Calculated properties

Calculations on a sheet of ZrMo2S6 [Cm] (2 layers) with SCAN yield a D(E) averaged from about 0.2 eV below to about 0.2 eV above EF of 0.531 states/eV per atom.